Simulation summary

Li1 Sb1 Te2 (Fd-3m) | SCAN (remark: doubtful: it includes the strain energy of another functional's geometry) | energy relative to the R-3m order -0.218 meV/atom